Simulation summary

| formula | space group | functional | result |
|---|---|---|---|
| C$_2$HCl$_5$ | P2$_1$/c | r²SCAN+rVV10 | V$_{zz}$(H) 2.60 ×10²¹ V/m²; (V$_{xx}$ − V$_{yy}$)/V$_{zz}$ at the H site 0.00; magnitude of e²qQ/h at the H site 0.180 MHz; position of the highest-frequency peak in the hydrogen NQR spectrum 0.135 MHz |
| Al$_4$AuPdCa$_2$ | Amm2 | r2SCAN | V$_{zz}$(Pd) 4.57 ×10²¹ V/m²; (V$_{xx}$ − V$_{yy}$)/V$_{zz}$ at the Pd site 0.42; magnitude of e²qQ/h at the Pd site 73.0 MHz; position of the highest-frequency peak in the palladium NQR spectrum 21.2 MHz |
| BaCaZn3 | Cmcm | r2SCAN | V$_{zz}$(Ba) 6.42 ×10²¹ V/m²; (V$_{xx}$ − V$_{yy}$)/V$_{zz}$ at the Ba site 0.59; magnitude of e²qQ/h at the Ba site 36.7 MHz; position of the highest-frequency peak in the barium NQR spectrum 19.4 MHz; V$_{zz}$(Ca) 0.56 ×10²¹ V/m²; (V$_{xx}$ − V$_{yy}$)/V$_{zz}$ at the Ca site 0.62 |
| SrRhGa | P4/nmm | r2SCAN | V$_{zz}$(Ga) -0.18 ×10²¹ V/m²; (V$_{xx}$ − V$_{yy}$)/V$_{zz}$ at the Ga site 0.00; magnitude of e²qQ/h at the Ga site 0.755 MHz; position of the highest-frequency peak in the gallium NQR spectrum 0.378 MHz |
| InPtV$_6$ | Pm$\bar{3}$ | r2SCAN | V$_{zz}$(V) 1.68 ×10²¹ V/m²; (V$_{xx}$ − V$_{yy}$)/V$_{zz}$ at the V site 0.77; magnitude of e²qQ/h at the V site 2.11 MHz; position of the highest-frequency peak in the vanadium NQR spectrum 0.424 MHz; V$_{zz}$(In) 0.59 ×10²¹ V/m²; (V$_{xx}$ − V$_{yy}$)/V$_{zz}$ at the In site 0.00 |
| ZnV$_2$ | Fmmm | r2SCAN | V$_{zz}$(V) 2.38 ×10²¹ V/m²; (V$_{xx}$ − V$_{yy}$)/V$_{zz}$ at the V site 0.86; magnitude of e²qQ/h at the V site 3.00 MHz; position of the highest-frequency peak in the vanadium NQR spectrum 0.590 MHz; V$_{zz}$(Zn) -5.25 ×10²¹ V/m²; (V$_{xx}$ − V$_{yy}$)/V$_{zz}$ at the Zn site 0.75 |
| Y2Zn2In | Cmmm | r2SCAN | V$_{zz}$(In) 7.91 ×10²¹ V/m²; (V$_{xx}$ − V$_{yy}$)/V$_{zz}$ at the In site 0.08; magnitude of e²qQ/h at the In site 148 MHz; position of the highest-frequency peak in the indium NQR spectrum 24.6 MHz |
| Ce2FeO2S2 | C2/m | r2SCAN | V$_{zz}$(S) 1.40 ×10²¹ V/m²; (V$_{xx}$ − V$_{yy}$)/V$_{zz}$ at the S site 0.63; magnitude of e²qQ/h at the S site 2.36 MHz; position of the highest-frequency peak in the sulfur NQR spectrum 1.25 MHz |
| InCrZrS3 | Cmcm | r2SCAN | V$_{zz}$(In) 8.70 ×10²¹ V/m²; (V$_{xx}$ − V$_{yy}$)/V$_{zz}$ at the In site 0.53; magnitude of e²qQ/h at the In site 162 MHz; position of the highest-frequency peak in the indium NQR spectrum 26.4 MHz; V$_{zz}$(Cr) -1.81 ×10²¹ V/m²; (V$_{xx}$ − V$_{yy}$)/V$_{zz}$ at the Cr site 0.41 |
| SnMoNb$_2$ | P4$_2$/mmc | r2SCAN | V$_{zz}$(Nb) 6.17 ×10²¹ V/m²; (V$_{xx}$ − V$_{yy}$)/V$_{zz}$ at the Nb site 0.17; magnitude of e²qQ/h at the Nb site 47.7 MHz; position of the highest-frequency peak in the niobium NQR spectrum 7.94 MHz; V$_{zz}$(Mo) 1.58 ×10²¹ V/m²; (V$_{xx}$ − V$_{yy}$)/V$_{zz}$ at the Mo site 0.00 |
| Rb2Pd3PtO6 | R-3m | r2SCAN | V$_{zz}$(Rb) -10.1 ×10²¹ V/m²; (V$_{xx}$ − V$_{yy}$)/V$_{zz}$ at the Rb site 0.00; magnitude of e²qQ/h at the Rb site 32.5 MHz; position of the highest-frequency peak in the rubidium NQR spectrum 16.3 MHz; V$_{zz}$(O) -5.33 ×10²¹ V/m²; (V$_{xx}$ − V$_{yy}$)/V$_{zz}$ at the O site 1 |
| AlZn$_{12}$Ag$_3$ | P4/mmm | r2SCAN | V$_{zz}$(Al) 0.06 ×10²¹ V/m²; (V$_{xx}$ − V$_{yy}$)/V$_{zz}$ at the Al site 0.00; magnitude of e²qQ/h at the Al site 0.218 MHz; position of the highest-frequency peak in the aluminum NQR spectrum 0.065 MHz |
| Ir$_7$Sc$_4$Ge$_6$ | Im$\bar{3}$m | r2SCAN | V$_{zz}$(Sc) 7.57 ×10²¹ V/m²; (V$_{xx}$ − V$_{yy}$)/V$_{zz}$ at the Sc site 0.00; magnitude of e²qQ/h at the Sc site 40.3 MHz; position of the highest-frequency peak in the scandium NQR spectrum 8.63 MHz; V$_{zz}$(Ge) -1.55 ×10²¹ V/m²; (V$_{xx}$ − V$_{yy}$)/V$_{zz}$ at the Ge site 0.00 |
| ZrHSeI | R3m | r²SCAN+rVV10 | V$_{zz}$(Zr) 1.51 ×10²¹ V/m²; (V$_{xx}$ − V$_{yy}$)/V$_{zz}$ at the Zr site 0.00; magnitude of e²qQ/h at the Zr site 6.43 MHz; position of the highest-frequency peak in the zirconium NQR spectrum 1.93 MHz; V$_{zz}$(H) -0.52 ×10²¹ V/m²; (V$_{xx}$ − V$_{yy}$)/V$_{zz}$ at the H site 0.00 |
| Cu2ZrTeSeS | C2/m | r2SCAN | V$_{zz}$(Zr) -3.86 ×10²¹ V/m²; (V$_{xx}$ − V$_{yy}$)/V$_{zz}$ at the Zr site 0.72; magnitude of e²qQ/h at the Zr site 16.4 MHz; position of the highest-frequency peak in the zirconium NQR spectrum 4.55 MHz; V$_{zz}$(Te) -17.0 ×10²¹ V/m²; (V$_{xx}$ − V$_{yy}$)/V$_{zz}$ at the Te site 0.87 |
| Ni2ZnGa | P4/mmm | r2SCAN | V$_{zz}$(Ni) -2.19 ×10²¹ V/m²; (V$_{xx}$ − V$_{yy}$)/V$_{zz}$ at the Ni site 0.23; magnitude of e²qQ/h at the Ni site 8.56 MHz; position of the highest-frequency peak in the nickel NQR spectrum 4.32 MHz; V$_{zz}$(Zn) -2.10 ×10²¹ V/m²; (V$_{xx}$ − V$_{yy}$)/V$_{zz}$ at the Zn site 0.00 |
| In$_2$Ce | Imma | r2SCAN | V$_{zz}$(In) 7.55 ×10²¹ V/m²; (V$_{xx}$ − V$_{yy}$)/V$_{zz}$ at the In site 0.27; magnitude of e²qQ/h at the In site 141 MHz; position of the highest-frequency peak in the indium NQR spectrum 23.4 MHz |
| CdCeKCl$_6$ | P$\bar{3}$1c | r²SCAN+U | V$_{zz}$(Cl) 5.23 ×10²¹ V/m²; (V$_{xx}$ − V$_{yy}$)/V$_{zz}$ at the Cl site 0.99; magnitude of e²qQ/h at the Cl site 10.3 MHz; position of the highest-frequency peak in the chlorine NQR spectrum 5.96 MHz |
| Sn$_2$Au$_4$Sr$_3$ | C2/m | r2SCAN | V$_{zz}$(Sn) 16.1 ×10²¹ V/m²; (V$_{xx}$ − V$_{yy}$)/V$_{zz}$ at the Sn site 0.49 |
| Sc(SH)S | Cmc21 | r²SCAN+rVV10 | V$_{zz}$(Sc) 1.04 ×10²¹ V/m²; (V$_{xx}$ − V$_{yy}$)/V$_{zz}$ at the Sc site 0.07; magnitude of e²qQ/h at the Sc site 5.53 MHz; position of the highest-frequency peak in the scandium NQR spectrum 1.18 MHz; V$_{zz}$(H) 2.09 ×10²¹ V/m²; (V$_{xx}$ − V$_{yy}$)/V$_{zz}$ at the H site 0.02 |
| NiCa$_2$TeO$_6$ | P2$_1$/c | r²SCAN+U | V$_{zz}$(Ca) -2.41 ×10²¹ V/m²; (V$_{xx}$ − V$_{yy}$)/V$_{zz}$ at the Ca site 0.23; magnitude of e²qQ/h at the Ca site 2.38 MHz; position of the highest-frequency peak in the calcium NQR spectrum 0.507 MHz; V$_{zz}$(Ni) -0.78 ×10²¹ V/m²; (V$_{xx}$ − V$_{yy}$)/V$_{zz}$ at the Ni site 0.45 |
| NbHg$_2$Cl$_5$ | I4mm | r²SCAN+rVV10 | V$_{zz}$(Nb) 20.5 ×10²¹ V/m²; (V$_{xx}$ − V$_{yy}$)/V$_{zz}$ at the Nb site 0.00; magnitude of e²qQ/h at the Nb site 158 MHz; position of the highest-frequency peak in the niobium NQR spectrum 26.4 MHz |
| RuMg$_2$LaBa | P4/mmm | r2SCAN | V$_{zz}$(Ba) -3.09 ×10²¹ V/m²; (V$_{xx}$ − V$_{yy}$)/V$_{zz}$ at the Ba site 0.00; magnitude of e²qQ/h at the Ba site 17.6 MHz; position of the highest-frequency peak in the barium NQR spectrum 8.81 MHz; V$_{zz}$(La) 17.0 ×10²¹ V/m²; (V$_{xx}$ − V$_{yy}$)/V$_{zz}$ at the La site 0.00 |
| PtPdBaO$_6$ | P312 | r2SCAN | V$_{zz}$(Ba) -9.91 ×10²¹ V/m²; (V$_{xx}$ − V$_{yy}$)/V$_{zz}$ at the Ba site 0.00; magnitude of e²qQ/h at the Ba site 56.6 MHz; position of the highest-frequency peak in the barium NQR spectrum 28.3 MHz; V$_{zz}$(O) -10.3 ×10²¹ V/m²; (V$_{xx}$ − V$_{yy}$)/V$_{zz}$ at the O site 0.56 |
| CaPt3Al5 | Pnma | r2SCAN | V$_{zz}$(Ca) -1.82 ×10²¹ V/m²; (V$_{xx}$ − V$_{yy}$)/V$_{zz}$ at the Ca site 0.19; magnitude of e²qQ/h at the Ca site 1.79 MHz; position of the highest-frequency peak in the calcium NQR spectrum 0.383 MHz |
| Y$_{6}$MnSn$_{2}$ | P-62m, No. 189 | r2SCAN | V$_{zz}$(Mn) 3.95 ×10²¹ V/m²; (V$_{xx}$ − V$_{yy}$)/V$_{zz}$ at the Mn site 0.00; magnitude of e²qQ/h at the Mn site 31.5 MHz; position of the highest-frequency peak in the manganese NQR spectrum 9.45 MHz; V$_{zz}$(Sn) 4.77 ×10²¹ V/m²; (V$_{xx}$ − V$_{yy}$)/V$_{zz}$ at the Sn site 0.00 |
| RuNiLaP$_2$ | I$\bar{4}$m2 | r2SCAN | V$_{zz}$(La) -2.91 ×10²¹ V/m²; (V$_{xx}$ − V$_{yy}$)/V$_{zz}$ at the La site 0.00; magnitude of e²qQ/h at the La site 14.5 MHz; position of the highest-frequency peak in the lanthanum NQR spectrum 3.10 MHz; V$_{zz}$(Ni) 0.12 ×10²¹ V/m²; (V$_{xx}$ − V$_{yy}$)/V$_{zz}$ at the Ni site 0.00 |
| ZrGe$_2$ | Fddd | r2SCAN | V$_{zz}$(Zr) -3.30 ×10²¹ V/m²; (V$_{xx}$ − V$_{yy}$)/V$_{zz}$ at the Zr site 0.41; magnitude of e²qQ/h at the Zr site 14.1 MHz; position of the highest-frequency peak in the zirconium NQR spectrum 4.09 MHz; V$_{zz}$(Ge) -12.0 ×10²¹ V/m²; (V$_{xx}$ − V$_{yy}$)/V$_{zz}$ at the Ge site 0.42 |
| CuPd$_2$Ni | P4/mmm | r2SCAN | V$_{zz}$(Ni) 5.69 ×10²¹ V/m²; (V$_{xx}$ − V$_{yy}$)/V$_{zz}$ at the Ni site 0.00; magnitude of e²qQ/h at the Ni site 22.3 MHz; position of the highest-frequency peak in the nickel NQR spectrum 11.1 MHz; V$_{zz}$(Pd) 1.98 ×10²¹ V/m²; (V$_{xx}$ − V$_{yy}$)/V$_{zz}$ at the Pd site 0.00 |
| Zn$_2$Ni$_3$Nb | P4/mmm | r2SCAN | V$_{zz}$(Nb) -3.35 ×10²¹ V/m²; (V$_{xx}$ − V$_{yy}$)/V$_{zz}$ at the Nb site 0.00; magnitude of e²qQ/h at the Nb site 25.9 MHz; position of the highest-frequency peak in the niobium NQR spectrum 4.32 MHz; V$_{zz}$(Zn) -0.23 ×10²¹ V/m²; (V$_{xx}$ − V$_{yy}$)/V$_{zz}$ at the Zn site 0.00 |
| ScBi$_2$TlO$_6$ | R3 | r2SCAN | V$_{zz}$(Tl) 20.7 ×10²¹ V/m²; (V$_{xx}$ − V$_{yy}$)/V$_{zz}$ at the Tl site 0.00; V$_{zz}$(Sc) 2.62 ×10²¹ V/m²; (V$_{xx}$ − V$_{yy}$)/V$_{zz}$ at the Sc site 0.00; magnitude of e²qQ/h at the Sc site 13.9 MHz; position of the highest-frequency peak in the scandium NQR spectrum 2.99 MHz |
| CuZrY | P4/nmm | r2SCAN | V$_{zz}$(Cu) 4.70 ×10²¹ V/m²; (V$_{xx}$ − V$_{yy}$)/V$_{zz}$ at the Cu site 0.00; magnitude of e²qQ/h at the Cu site 25.0 MHz; position of the highest-frequency peak in the copper NQR spectrum 12.5 MHz |